Calculated properties

[r2SCAN+rVV10] CoRhF6 in R-3, (11-20) surface, 12.4 Å film (remark: doubtful: the reference from which the result counts may be unsound): surface energy γ = 0.96 J/m2
[r2SCAN meta-GGA] CdHg4SSe4 in I-4m2, (100) surface, 6.4 Å film: surface energy γ = 0.26 J/m2
[DFT (PBEsol)] CaAl2Se4 in I422, no. 97, (100)-oriented surface, 14.9 Å thick film: surface energy γ = 0.20 J/m2
[HSE06 hybrid DFT] CuO2Br in R-3m, no. 166, (11-20)-oriented surface, 9.4 Å thick film (remark: doubtful: it includes the strain energy of another functional's geometry): surface energy γ = 0.31 J/m2
[SevenNet-l3i5 (machine-learned potential)] Ag4Cu in Pmmm, no. 47, (110)-oriented surface, 6.8 Å thick film: surface energy γ = 0.73 J/m2
[PET-OMat-S (machine-learned potential)] Fe3Pt2Pd in P2/m, no. 10, (001)-oriented surface, 6.5 Å thick film: surface energy γ = 1.70 J/m2
[r2SCAN+SOC] PdAuSn in I4mm, no. 107, (110)-oriented surface, 12.5 Å thick film (remark: doubtful: it includes the strain energy of another functional's geometry): surface energy γ = 0.54 J/m2
[vdW-DF] LaPd2Au in Pmma, (001) surface, 13.7 Å film (remark: doubtful: it includes the strain energy of another functional's geometry): surface energy γ = 1.06 J/m2